First-principles data

DFT (r2SCAN) run on KFe4N4 in I4/m finished: largest atomic moment = 3.21 μB, magnetisation = 0.00 T, lead of parallel spins over the best other order = -486 meV per magnetic atom
r²SCAN+rVV10 run on V2OS3 in Pm (remark: the magnetic order is undecided) finished: largest atomic moment = 0.91 μB, magnetisation = 0.00 T, size of the spin polarisation at Fermi level = 0.00 %, lead of parallel spins over the best other order = -2 meV per magnetic atom
r²SCAN+rVV10 run on Co2IrBi in Pmmn, no. 59 finished: largest atomic moment = 1.97 μB, magnetisation = 0.70 T, size of the spin polarisation at Fermi level = 44 %
DFT (r2SCAN) run on PaPt3B2 in Cmmm, no. 65 (remark: the magnetic order is undecided) finished: largest atomic moment = 0.80 μB, magnetisation = 0.00 T, size of the spin polarisation at Fermi level = 0.00 %, lead of parallel spins over the best other order = -3 meV per magnetic atom
DFT (r2SCAN) run on CaZr5C3 in P4/mmm finished: largest atomic moment = 0.20 μB, magnetisation = 0.00 T, size of the spin polarisation at Fermi level = 0.00 %, lead of parallel spins over the best other order = -4 meV per magnetic atom
DFT (r2SCAN) run on Ta4Fe3Co3Si2 in P-6m2, no. 187 finished: largest atomic moment = 2.08 μB, magnetisation = 0.42 T, size of the spin polarisation at Fermi level = 39 %, lead of parallel spins over the best other order = 11.3 meV per magnetic atom
r²SCAN+rVV10 run on Mn2Sc2Se5 in C2/m, no. 12 finished: largest atomic moment = 4.37 μB, magnetisation = 0.00 T, lead of parallel spins over the best other order = -19 meV per magnetic atom
r²SCAN+rVV10 run on CrPoAt in P21/m, no. 11 finished: largest atomic moment = 3.43 μB, magnetisation = 0.00 T, lead of parallel spins over the best other order = -14 meV per magnetic atom
r²SCAN+rVV10 run on Cu2ReCl6 in P-3 finished: largest atomic moment = 1.71 μB, magnetisation = 0.00 T, lead of parallel spins over the best other order = -28 meV per magnetic atom
DFT (r2SCAN) run on Fe2GaAl in I4/mmm, no. 139 finished: largest atomic moment = 2.32 μB, magnetisation = 0.00 T, size of the spin polarisation at Fermi level = 0.00 %, lead of parallel spins over the best other order = -10 meV per magnetic atom
DFT (r2SCAN) run on TiV4CrGa2 in R3m, no. 160 finished: largest atomic moment = 3.00 μB, magnetisation = 0.00 T
r²SCAN+rVV10 run on NiCoSnS4 in P21 finished: largest atomic moment = 2.17 μB, magnetisation = 0.09 T, size of the spin polarisation at Fermi level = 100 %
DFT (r2SCAN) run on YZn2MoO6 in P21/c, no. 14 finished: largest atomic moment = 0.36 μB, magnetisation = 0.00 T, lead of parallel spins over the best other order = -1 meV per magnetic atom
DFT (r2SCAN) run on CaIr2O5 in P42/mnm, no. 136 finished: largest atomic moment = 0.40 μB, magnetisation = 0.22 T, size of the spin polarisation at Fermi level = 35 %, lead of parallel spins over the best other order = 4.1 meV per magnetic atom
DFT (r2SCAN) run on TiV2In in Fm-3m, no. 225 finished: largest atomic moment = 2.48 μB, magnetisation = 0.13 T, size of the spin polarisation at Fermi level = 37 %, lead of parallel spins over the best other order = -360 meV per magnetic atom
DFT (r2SCAN) run on Fe2CuGe in P63/mmc finished: largest atomic moment = 2.82 μB, magnetisation = 1.22 T, size of the spin polarisation at Fermi level = 3 %, lead of parallel spins over the best other order = 24 meV per magnetic atom
r²SCAN+U run on HfTi3O5 in P3 (remark: the magnetic order is undecided) finished: largest atomic moment = 1.04 μB, magnetisation = 0.21 T, size of the spin polarisation at Fermi level = 56 %
DFT (r2SCAN) run on Cu2ZrGeO6 in P-1 finished: largest atomic moment = 0.59 μB, magnetisation = 0.00 T
DFT (r2SCAN) run on Fe2ZnGa4 in I4/mmm, no. 139 finished: largest atomic moment = 2.56 μB, magnetisation = 0.00 T, size of the spin polarisation at Fermi level = 0.00 %, lead of parallel spins over the best other order = -37 meV per magnetic atom
DFT (r2SCAN) run on VSi2P4 in R3m, no. 160 (remark: the magnetic order is undecided) finished: largest atomic moment = 0.91 μB, magnetisation = 0.09 T, lead of parallel spins over the best other order = 0.0 meV per magnetic atom
DFT (r2SCAN) run on Ni2Pd9CdTe2 in P4/mmm, no. 123 (remark: the magnetic order is undecided) finished: largest atomic moment = 1.31 μB, magnetisation = 0.11 T, size of the spin polarisation at Fermi level = 3 %
DFT (r2SCAN) run on CsMn2SbBr2 in P-1, no. 2 finished: largest atomic moment = 4.36 μB, magnetisation = 0.00 T, size of the spin polarisation at Fermi level = 0.00 %, lead of parallel spins over the best other order = -137 meV per magnetic atom
DFT (r2SCAN) run on Y2FeRuC2 in Pmmm, no. 47 finished: largest atomic moment = 1.92 μB, magnetisation = 0.00 T, size of the spin polarisation at Fermi level = 0.00 %, lead of parallel spins over the best other order = -99 meV per magnetic atom
r²SCAN+U+rVV10 run on NiMo2O7 in I41/amd, no. 141 finished: largest atomic moment = 1.74 μB, magnetisation = 0.00 T, lead of parallel spins over the best other order = -2 meV per magnetic atom
r²SCAN+U+rVV10 run on Ga2TiO4Se in Pnma finished: largest atomic moment = 0.34 μB, magnetisation = 0.00 T, lead of parallel spins over the best other order = -2 meV per magnetic atom
DFT (r2SCAN) run on Ba4Mn2ScSbO10F in I41md finished: largest atomic moment = 3.83 μB, magnetisation = 0.00 T, lead of parallel spins over the best other order = -21 meV per magnetic atom
DFT (r2SCAN) run on Fe3Si4B in I4/mcm, no. 140 (remark: the magnetic order is undecided) finished: largest atomic moment = 0.67 μB, magnetisation = 0.11 T, size of the spin polarisation at Fermi level = 61 %, lead of parallel spins over the best other order = 1 meV per magnetic atom
hybrid DFT (HSE06) run on LiBi2OsO6 in R3 finished: largest atomic moment = 1.37 μB, magnetisation = 0.00 T, lead of parallel spins over the best other order = -29 meV per magnetic atom
r²SCAN+rVV10 run on Fe2ZrS7 in Cm, no. 8 finished: largest atomic moment = 3.42 μB, magnetisation = 0.01 T, size of the spin polarisation at Fermi level = 5 %
DFT (r2SCAN) run on Mn2PtGe in P4/mmm, no. 123 finished: largest atomic moment = 3.87 μB, magnetisation = 0.00 T, size of the spin polarisation at Fermi level = 0.00 %, lead of parallel spins over the best other order = -123 meV per magnetic atom
DFT (r2SCAN) run on BaMnNi3ZnGaGeAs in P4/nmm finished: largest atomic moment = 3.87 μB, magnetisation = 0.00 T, size of the spin polarisation at Fermi level = 0.00 %, lead of parallel spins over the best other order = -431 meV per magnetic atom
DFT (r2SCAN) run on GdZrO4 in P-1 (remark: the magnetic order is undecided) finished: largest atomic moment = 6.87 μB, magnetisation = 0.19 T, lead of parallel spins over the best other order = -5 meV per magnetic atom